DFT results

Crystal, Symmetry, Method, Enthalpy of formation [eV per atom]
KBaVF6, P3m1, r²SCAN+U, -3.6